| Formula | Space group | System | Method | Remark | Result |
|---|---|---|---|---|---|
| cubic TiNbCo6 | Fm-3m, cubic | - | vdW-DF2 | - | Poisson's ratio (Hill) 0.270; polycrystalline P-wave velocity 6.340 km/s; vt (polycrystal) 3.557 km/s; Debye temperature (elastic) 508.5 K |
| TaNb2W3Al2 | C2 | - | r²SCAN | - | average distance from the Nb site to its 14 nearest neighbors 2.952 Å |
| orthorhombic V5B6 | Cmmm, orthorhombic | +2.4% biaxial strain in the (001) plane, other dimensions held | r²SCAN | - | average nearest-neighbor distance ⟨dNN⟩ 2.007 Å; shortest V–X distance (X in the first shell) 2.237 Å; longest V–X distance (X = first-shell neighbor) 2.377 Å |
| monoclinic Rb2BaSn2Se4 | C2/m, monoclinic | - | GGA-PBEsol | - | average volume per atom 33 Å3/atom |
| trigonal Ac2SeTeF2 | P-3m1, trigonal | - | HSE | - | stiffness matrix element C33 106.7 GPa; stiffness matrix element C44 41.42 GPa; Poisson's ratio (Hill) 0.271; polycrystalline P-wave velocity 4.047 km/s; vt (polycrystal) 2.269 km/s; Debye temperature (elastic) 258.3 K |
| Hg4Mg2SeTe5 | Cm | - | r²SCAN | doubtful | calculated VBM–CBM gap 0.4 eV |
| tetragonal LaYLiAl | P4mm, tetragonal | - | PET-OMat-S (machine-learned potential) | - | polycrystalline shear modulus in the Voigt-Reuss-Hill approximation 23.70 GPa; Young's modulus (Voigt–Reuss–Hill average) 58.74 GPa; stiffness matrix element C11 59.66 GPa; stiffness matrix element C12 28.17 GPa; stiffness matrix element C13 28.50 GPa; stiffness matrix element C33 49.79 GPa |
| monoclinic Mg2HgZnSe3S | Cm, monoclinic | at 3 GPa | HSE | - | me* 0.17 mₑ |
| Sc3Au4 | I4/mmm | - | MACE-MPA-0 (machine-learned potential) | - | E_f -0.7 eV/atom |
| cubic La2AgSi | Fm-3m, cubic | - | PET-OMAD-S (machine-learned potential) | - | lowest ω_opt(Γ) (< 0 if imaginary) 83.98 1/cm |
| orthorhombic FeCoNi2 | Imm2, orthorhombic | - | PET-OMat-S (machine-learned potential) | - | polycrystalline shear modulus in the Voigt-Reuss-Hill approximation 87.87 GPa; Young's modulus (Voigt–Reuss–Hill average) 221.2 GPa; Poisson's ratio (Hill) 0.259; polycrystalline P-wave velocity 5.553 km/s; vt (polycrystal) 3.168 km/s; Debye temperature (elastic) 471.2 K |
| La3Cu | Imm2 | - | BEEF-vdW | - | density of states within about 0.2 eV of the Fermi energy 1.236 states/eV per atom; Fermi velocity averaged over the Fermi surface 2.448 10⁵ m/s |
| monoclinic Co3PtPd3Al | C2/c, monoclinic | - | BEEF-vdW | - | calculated VBM–CBM gap 0.0 eV |
| Ru3Ir3Co | Cm | spins 120° spiral | LDA | - | magnetic moment 0.0 μB/atom |
| tetragonal CoPdSi2 | P4mm, tetragonal | - | HSE | - | density of states within about 0.2 eV of the Fermi energy 0.280 states/eV per atom; Fermi velocity averaged over the Fermi surface 6.143 10⁵ m/s |
| hexagonal AuBiO2 | P63/mmc, hexagonal | - | rSCAN | - | calculated lowest direct band-gap energy E_dir 1.846 eV |
| rhombohedral KBrF2 | R-3m, rhombohedral | - | vdW-DF-cx | - | average volume per atom 25 Å3/atom |
| rhombohedral Cd5Zn2Se3Te4 | R3m, rhombohedral | - | GGA-PBEsol | - | stiffness matrix element C33 81.42 GPa; stiffness matrix element C44 14.32 GPa; Poisson's ratio (Hill) 0.343; polycrystalline P-wave velocity 3.501 km/s; vt (polycrystal) 1.711 km/s; Debye temperature (elastic) 184.6 K |
| tetragonal Pd7Cu | I4/mmm, tetragonal | - | GFN1-xTB (tight binding) | - | average volume per atom 15 Å3/atom |
| Ta9Ir | C2/m | - | SevenNet-l3i5 (machine-learned potential) | - | average volume per atom 18 Å3/atom |
| NbW2Al6 | C222 | at 6 GPa | r²SCAN | - | density of states within about 0.2 eV of the Fermi energy 0.701 states/eV per atom |
| FePt3Pd12 | P4/mmm | at 5 GPa | r²SCAN | - | density of states within about 0.4 eV of the Fermi energy 1.145 states/eV per atom; spin polarization near the Fermi level -22.79 %; largest on-site spin moment 3.484 Bohr magnetons |
| trigonal Nb3CoNi2Si3 | P3m1, trigonal | - | v2-sregTM | doubtful: the average over energy may be far from the value at the Fermi level itself, and can even change the other way | density of states within about 0.2 eV of the Fermi energy 0.515 states/eV per atom |
| tetragonal Ba2Ag4InSi3 | P-4m2, tetragonal | - | r²SCAN | - | average volume per atom 23 Å3/atom |